First-principles data

diamond (C), (C_i–Si_C) defect complex, charge +1, spin 1/2, about Cs symmetry, nucleus: C with 4 C at 1.51 to 1.55 Å, 2.3 Å from the atom with the most spin, mean of 2 alike by HSE06 => isotropic ¹³C hyperfine coupling a 31.3 MHz, axial ¹³C hyperfine coupling b (A∥ = a + 2b) 4.52 MHz, net spin on the atom (in its Voronoi cell) 0.034 electrons, net s spin on the atom (in its PAW sphere) 0.005 electrons, net p spin on the atom (in its PAW sphere) 0.021 electrons
4H-SiC, (Sc_Si–Be_Si) defect complex, 4H polytype, charge 0, spin 1/2, on the quasi-cubic site of Si and the quasi-cubic site of Si, about C1 symmetry, nucleus: C with 1 C at 1.50 Å, 2 Si at 1.90 to 1.91 Å and 1 Be at 1.91 Å, with the most spin by HSE06 => isotropic ¹³C hyperfine coupling a 19.4 MHz, axial ¹³C hyperfine coupling b (A∥ = a + 2b) 25.1 MHz, net spin on the atom (in its Voronoi cell) 0.262 electrons, net s spin on the atom (in its PAW sphere) 0.007 electrons, net p spin on the atom (in its PAW sphere) 0.132 electrons